Simulation summary

## a-InZnO (In:Zn = 5:1), O atom (neighbours Zn at 2.00 Å (which has 4 O), In at 2.06 Å (4 O), In at 2.18 Å (6 O), In at 2.33 Å (6 O); 3.22 Å from the defect) at an O vacancy (charge 0; the missing O was bonded to 3 In and 1 Zn; nearest metals In at 1.8 Å, Zn at 2.4 Å, In at 2.6 Å, In at 2.7 Å and In at 3.0 Å)
HSE06 ΔSCF on r2SCAN geometries results
remark: not checked against measurements; a learned potential made the glass; it may ionize in a larger cell
oxygen 1s core-level binding energy minus its mean value in the film without defects: 0.49 eV

## Ru(0001), with a quarter layer of O in hcp hollows (2×2), O atom (bonded to 2 H, and to Ru of the surface) of intact adsorbed H2O, coverage 0.99 per nm²
r2SCAN ΔSCF on r2SCAN+rVV10 geometries results
remark: not checked against measurements
XPS chemical shift of O 1s vs. O bonded to 2 H in H2O(g) (adsorbate-free surface work function added): -1.02 eV
initial-state O 1s CLS vs O bonded to 2 H in H2O(g), after adding Φ of the adsorbate-free surface: 2.58 eV
core-hole relaxation component of the oxygen 1s binding energy shift relative to O bonded to 2 H in an isolated H2O molecule, vacuum-aligned by adding the work function of the adsorbate-free slab: -3.60 eV

## a-InZnO (In:Zn = 1:2), O atom (neighbours Zn at 2.03 Å (which has 4 O), Zn at 2.06 Å (4 O), Zn at 2.11 Å (5 O), In at 2.38 Å (6 O)), defect-free, quenched sample 1
LAK ΔSCF on r2SCAN geometries results
remark: not checked against measurements; a learned potential made the glass
oxygen 1s core-level binding energy minus its mean value in the film without defects: 0.11 eV

## amorphous Al2O3 film on SnO(001), O atom (bonded to 2 Al at 1.69 to 1.74 Å with an angle of 143°; 2.0 Å into the amorphous Al2O3 from the interface) in a stack
HSE06 ΔSCF on HSE06+D3(BJ) geometries results
remark: atoms' shifts narrowly missed their lab check; one small model of the interface; includes this model's interface dipole
EB − ⟨EB⟩ for O 1s (average taken inside the SnO): 0.00 eV

## InGaZnO4 quenched into the amorphous state at 270 K ps⁻¹, O atom (neighbours Ga at 1.83 Å (which has 4 O), In at 2.15 Å (6 O), In at 2.16 Å (5 O); 2.68 Å from the defect) at interstitial H (charge -1; as H on metal; nearest metals Zn at 1.7 Å, In at 1.9 Å, Zn at 2.6 Å, Ga at 2.8 Å and Ga at 3.0 Å)
HSE06 ΔSCF on r2SCAN geometries results
remark: not checked against measurements; a learned potential made the glass; usually not the lowest form at this charge; without the cell's charged background, about 0.2 eV higher per unit of positive charge
oxygen 1s core-level binding energy minus its mean value in the film without defects: -0.49 eV

## monoclinic Ga2O3, Zn–H defect pair (Zn_Ga–H_i), charge 0, on the Ga site with 4 O at 1.84 to 1.87 Å, atom: O with 1 H at 1.03 Å, 2 Ga at 1.90 to 2.03 Å and 1 Zn at 2.05 Å, 1.0 Å from the defect
HSE06 ΔSCF on r2SCAN geometries results
remark: such values missed their lab check
O 1s binding energy shift with respect to the corresponding site in the pristine bulk: 1.36 eV
O 1s XPS chemical shift vs. the mean of all oxygen sites in the defect-free crystal: 1.49 eV

## wurtzite ZnO [P63mc], Zn-site As (As_Zn), charge +3, atom: O with 1 As at 1.72 Å and 3 Zn at 2.21 to 2.24 Å, 1.7 Å from the defect
r2SCAN ΔSCF results
remark: such values missed their lab check
O 1s core-level shift (CLS) referenced to the ideal bulk crystal: 3.07 eV
initial-state O 1s binding-energy shift with respect to the pristine crystal: 3.02 eV
final-state relaxation contribution to the O 1s BE shift from the perfect-lattice value: 0.05 eV

## m-HfO2, Hf-site As (As_Hf), charge -1, atom: O with 3 Hf at 2.08 to 2.13 Å and 1 As at 2.60 Å, 2.6 Å from the defect
HSE06 ΔSCF on r2SCAN geometries results
remark: such values missed their lab check
O 1s binding energy shift with respect to the corresponding site in the pristine bulk: -0.93 eV
O 1s XPS chemical shift vs. the mean of all oxygen sites in the defect-free crystal: -0.67 eV

## Si(100)-(2×1):H,OH with one of each on every dimer and all OH along the same edge of the row, O atom (in C3H6O2; bonded to C, and to Si of the surface) of reacted EtCOOH (inserted into a surface Si-Si bond), coverage 0.85 per nm²
r2SCAN ΔSCF on r2SCAN+rVV10 geometries results
remark: not checked against measurements; other products may be lower
core-level O 1s binding-energy shift (relative to O bonded to C in gaseous EtCOOH): -1.71 eV
initial-state part of the O 1s shift (relative to O bonded to C in gaseous EtCOOH): 0.74 eV
final-state (screening) part of the O 1s shift (relative to O bonded to C in gaseous EtCOOH): -2.45 eV

## a-InZnO (In:Zn = 1:1), O atom (neighbours Zn at 2.00 Å (which has 4 O), Zn at 2.02 Å (4 O), Zn at 2.09 Å (4 O), In at 2.20 Å (6 O); 3.44 Å from the defect) at an O vacancy (charge 0; the missing O was bonded to 1 In and 3 Zn; nearest metals In at 1.7 Å, Zn at 1.7 Å, Zn at 1.7 Å, Zn at 2.6 Å and Zn at 3.3 Å)
LAK ΔSCF on r2SCAN geometries results
remark: not checked against measurements; a learned potential made the glass
oxygen 1s core-level binding energy minus its mean value in the film without defects: 0.15 eV

## amorphous In-Ga-Zn oxide (In:Ga:Zn = 5:1:3), O atom (neighbours Ga at 1.85 Å (which has 4 O), In at 2.06 Å (4 O), In at 2.14 Å (5 O); 2.52 Å from the defect) at an O vacancy (charge 0; the missing O was bonded to 4 In; nearest metals In at 1.8 Å, In at 2.2 Å, In at 2.3 Å, In at 2.5 Å and In at 3.7 Å)
HSE06 ΔSCF on r2SCAN geometries results
remark: not checked against measurements; a learned potential made the glass
oxygen 1s core-level binding energy minus its mean value in the film without defects: 0.18 eV

## a-In–Ga–Zn–O with cation ratio In:Ga:Zn = 5:1:6, O atom (of a hydroxyl; neighbours Zn at 2.05 Å (which has 4 O), In at 2.10 Å (6 O), In at 2.54 Å (6 O); H at 0.971 Å; 0.97 Å from the defect) at interstitial H (charge +1; as a hydroxyl; nearest metals Zn at 2.2 Å, Zn at 2.5 Å, In at 2.6 Å, In at 2.7 Å and Ga at 2.9 Å)
r2SCAN ΔSCF results
remark: a learned potential made the glass; without the cell's charged background, about 0.2 eV higher per unit of positive charge
oxygen 1s core-level binding energy minus its mean value in the film without defects: 1.83 eV

## a-InGaO (In:Ga = 2:1), O atom (neighbours Ga at 1.95 Å (which has 5 O), Ga at 2.11 Å (4 O), In at 2.15 Å (5 O), In at 2.22 Å (5 O); 2.49 Å from the defect) at an O vacancy holding two H (charge 0; as two H on metals; the missing O was bonded to 3 In and 1 Ga; nearest metals Ga at 1.9 Å, In at 2.2 Å, In at 2.3 Å, In at 2.5 Å and In at 3.4 Å)
r2SCAN ΔSCF results
remark: not checked against measurements; a learned potential made the glass
oxygen 1s core-level binding energy minus its mean value in the film without defects: 0.13 eV

## amorphous Al2O3 layer on beta-Ga2O3(-201), O atom (bonded to 3 Al at 1.78 to 1.93 Å; 2.3 Å from the defect's centre; 4.6 Å into the amorphous Al2O3 from the interface) at an O vacancy (charge 0; 5.4 Å into the amorphous Al2O3 from the interface) in a stack
HSE06 ΔSCF results
remark: atoms' shifts narrowly missed their lab check; one small model of the interface; the glass has partly ordered; includes this model's interface dipole
core-level O 1s binding-energy shift (relative to the mean line inside the β-Ga2O3 without the defect): -0.57 eV

## Si(111) with an overlayer of SiO2, O atom (bonded to 2 Si at 1.63 to 1.66 Å with an angle of 140°; 3.9 Å from the defect's centre; 0.8 Å into the amorphous SiO2 from the interface) at a Si dangling bond (backed by three Si, a centre of the Pb family) (charge 0; spin moment 1 μB; 0.9 Å into the Si from the interface) in a stack
PBEsol ΔSCF on HSE06 geometries results
remark: atoms' shifts narrowly missed their lab check; one small model of the interface; the mean of any spin-split line
O 1s core-level shift with respect to the mean binding energy in the interior of a-SiO2 without the defect: -1.07 eV

## alpha-quartz SiO2, Hf–H defect pair (Hf_Si–H_i), charge +1, atom: O with 1 H at 1.00 Å, 1 Si at 1.71 Å and 1 Hf at 2.09 Å, 1.0 Å from the defect
r2SCAN ΔSCF results
remark: such values missed their lab check
O 1s core-level shift (CLS) referenced to the ideal bulk crystal: 3.05 eV
initial-state O 1s binding-energy shift with respect to the pristine crystal: 3.11 eV
final-state relaxation contribution to the O 1s BE shift from the perfect-lattice value: -0.06 eV

## a-In–Ga–Zn–O with cation ratio In:Ga:Zn = 2:3:1, O atom (neighbours Ga at 1.84 Å (which has 4 O), Ga at 1.84 Å (4 O), Zn at 2.21 Å (4 O); 2.7 Å from the defect) at an O vacancy holding one H (charge +1; as H on metal; the missing O was bonded to 1 In and 2 Ga; nearest metals Ga at 2.0 Å, In at 2.0 Å, Ga at 2.4 Å, Ga at 3.5 Å and Zn at 3.5 Å)
HSE06 ΔSCF on r2SCAN geometries results
remark: not checked against measurements; a learned potential made the glass; without the cell's charged background, about 0.2 eV higher per unit of positive charge
oxygen 1s core-level binding energy minus its mean value in the film without defects: -0.05 eV

## CoSi2(111) without adsorbates, its outer trilayer consisting of one Co plane between two Si planes, O atom (bonded to 2 Si of the surface) of adsorbed atomic O, coverage 0.91 per nm²
RPBE ΔSCF on r2SCAN+rVV10 geometries results
remark: not checked against measurements; a bond of the surface opens
XPS chemical shift of O 1s vs. O bonded to 2 H in H2O(g) (adsorbate-free surface work function added): -4.56 eV

## (100)-oriented orthorhombic Hf0.5Zr0.5O2 on amorphous Al2O3, O atom (bonded to 3 Al at 1.75 to 2.01 Å; 2.0 Å into the amorphous Al2O3 from the interface) in a stack
r2SCAN ΔSCF on HSE06 geometries results
remark: atoms' shifts narrowly missed their lab check; one small model of the interface; the alloy is an ordered stand-in; includes this model's interface dipole
O 1s binding energy minus its mean value inside the orthorhombic Hf0.5Zr0.5O2: 0.37 eV

## alpha-Al2O3 [R-3c], C–H defect pair (C_O–H_i), charge -1, atom: O with 4 Al at 1.80 to 2.08 Å, 2.6 Å from the defect
PBEsol ΔSCF on r2SCAN geometries results
remark: such values missed their lab check
O 1s core-level shift (CLS) referenced to the ideal bulk crystal: -0.85 eV

## amorphous In-Ga-Zn oxide (In:Ga:Zn = 4:1:1), O atom (of a hydroxyl; neighbours Zn at 2.04 Å (which has 4 O), In at 2.15 Å (6 O), In at 2.18 Å (6 O); H at 1.023 Å; 1.02 Å from the defect) at interstitial H (charge -1; as a hydroxyl; nearest metals In at 2.4 Å, Zn at 2.6 Å, In at 2.8 Å, In at 2.8 Å and In at 3.1 Å)
LAK ΔSCF on r2SCAN geometries results
remark: a learned potential made the glass; metals trap two of the electrons, and in HSE06 such forms are almost never as stable as charge +1; includes a lasting rearrangement of the glass; without the cell's charged background, about 0.2 eV higher per unit of positive charge
oxygen 1s core-level binding energy minus its mean value in the film without defects: 0.64 eV

## anatase (TiO2), vacancy–H defect pair (V_Ti–H_i), charge -3, atom: O with 2 Ti at 1.79 to 1.81 Å, 2.3 Å from the defect
HSE06 ΔSCF on r2SCAN geometries results
remark: such values missed their lab check
O 1s core-level shift (CLS) referenced to the ideal bulk crystal: -0.87 eV

## a-In–Ga–Zn–O with cation ratio In:Ga:Zn = 1:1:2, O atom (of a hydroxyl; neighbours Zn at 1.96 Å (which has 4 O), In at 2.13 Å (5 O); H at 0.979 Å; 0.98 Å from the defect) at interstitial H (charge +1; as a hydroxyl; nearest metals Zn at 2.3 Å, In at 2.5 Å, Zn at 2.6 Å, In at 2.7 Å and Zn at 3.2 Å)
HSE06 ΔSCF on r2SCAN geometries results
remark: a learned potential made the glass; without the cell's charged background, about 0.2 eV higher per unit of positive charge
oxygen 1s core-level binding energy minus its mean value in the film without defects: 0.83 eV

## a-HfO2 on a-Al2O3, O atom (bonded to 4 Hf at 2.11 to 2.53 Å; 4.5 Å from the defect's centre; 3.4 Å into the amorphous HfO2 from the interface) at an O vacancy (charge +2; 4.1 Å into the amorphous HfO2 from the interface) in a stack
HSE06 ΔSCF results
remark: atoms' shifts narrowly missed their lab check; one small model of the interface
O 1s core-level shift with respect to the mean binding energy in the interior of a-HfO2 without the defect: 0.02 eV

## a-In–Ga–Zn–O with cation ratio In:Ga:Zn = 1:3:2, O atom (neighbours Ga at 1.87 Å (which has 4 O), In at 2.08 Å (5 O), In at 2.48 Å (6 O)), defect-free, quenched sample 1
HSE06 ΔSCF on r2SCAN geometries results
remark: not checked against measurements; a learned potential made the glass
oxygen 1s core-level binding energy minus its mean value in the film without defects: -0.77 eV

## a-In–Ga–Zn–O with cation ratio In:Ga:Zn = 1:2:1, O atom (neighbours Ga at 1.82 Å (which has 4 O), Ga at 2.02 Å (4 O), In at 2.12 Å (5 O); 2.57 Å from the defect) at interstitial H (charge -1; as H on metal; nearest metals Ga at 1.6 Å, Ga at 2.4 Å, Ga at 2.7 Å, Ga at 2.8 Å and Zn at 3.4 Å)
r2SCAN ΔSCF results
remark: not checked against measurements; a learned potential made the glass; usually not the lowest form at this charge; without the cell's charged background, about 0.2 eV higher per unit of positive charge
oxygen 1s core-level binding energy minus its mean value in the film without defects: -0.15 eV

## amorphous HfO2 capacitor with TiN(001) electrodes, O atom (bonded to 3 Hf at 1.95 to 2.19 Å; 2.3 Å from the defect's centre; 3.9 Å into the amorphous HfO2 from the electrode's outer plane) at interstitial O (1.7 Å into the amorphous HfO2 from the electrode's outer plane) in a stack
LAK ΔSCF on r2SCAN geometries results
remark: atoms' shifts narrowly missed their lab check; one small model of the interface; the stack has a lower, rebuilt form; includes a wider rearrangement of the stack; atoms move off their sites
XPS binding-energy shift of O 1s from the same atom's defect-free value: -0.44 eV

## Si(001) with an overlayer of Si4O5N2, O atom (bonded to 3 Si at 1.77 to 1.80 Å; 0.2 Å from the defect's centre; 3.6 Å into the amorphous Si4O5N2 from the interface) at an N vacancy (charge +1; 3.7 Å into the amorphous Si4O5N2 from the interface) in a stack
r2SCAN ΔSCF on HSE06 geometries results
remark: atoms' shifts narrowly missed their lab check; one small model of the interface; atoms move off their sites
O 1s core-level shift with respect to the mean binding energy in the interior of a-Si4O5N2 without the defect: 2.77 eV

## bare RuAl(110), O atom (bonded to C, and to Ru of the surface; one of 2 alike) of intact adsorbed CO2, coverage 1.00 per nm²
PBEsol ΔSCF on r2SCAN+rVV10 geometries results
remark: not checked against measurements
ΔBE(O 1s) vs. O bonded to C in CO2(g) (adsorbate-free surface work function Φ added): -5.74 eV

## a-In–Ga–Zn–O with cation ratio In:Ga:Zn = 2:2:1, O atom (of a hydroxyl; neighbours Ga at 2.06 Å (which has 5 O), Zn at 2.09 Å (5 O), Zn at 2.10 Å (4 O); H at 0.992 Å; 0.99 Å from the defect) at interstitial H (charge -1; as a hydroxyl; nearest metals Zn at 2.5 Å, Ga at 2.5 Å, In at 2.8 Å, Zn at 2.8 Å and In at 3.0 Å)
HSE06 ΔSCF on r2SCAN geometries results
remark: a learned potential made the glass; metals trap two of the electrons, and in HSE06 such forms are almost never as stable as charge +1; without the cell's charged background, about 0.2 eV higher per unit of positive charge
oxygen 1s core-level binding energy minus its mean value in the film without defects: 0.93 eV

## a-In–Ga–Zn–O with cation ratio In:Ga:Zn = 4:2:3, O atom (of a hydroxyl; neighbours Zn at 2.02 Å (which has 4 O), In at 2.29 Å (6 O), Zn at 2.32 Å (5 O); H at 0.970 Å; 0.97 Å from the defect) at interstitial H (charge +1; as a hydroxyl; nearest metals Zn at 2.3 Å, Zn at 2.6 Å, Zn at 2.7 Å, In at 2.8 Å and In at 2.8 Å)
LAK ΔSCF on r2SCAN geometries results
remark: a learned potential made the glass; without the cell's charged background, about 0.2 eV higher per unit of positive charge
oxygen 1s core-level binding energy minus its mean value in the film without defects: 1.93 eV

## a-In–Ga–Zn–O with cation ratio In:Ga:Zn = 3:1:2, O atom (neighbours Zn at 2.02 Å (which has 4 O), In at 2.10 Å (5 O), In at 2.17 Å (5 O), Zn at 2.39 Å (5 O)), defect-free, quenched sample 5
LAK ΔSCF on r2SCAN geometries results
remark: not checked against measurements; a learned potential made the glass
oxygen 1s core-level binding energy minus its mean value in the film without defects: -0.61 eV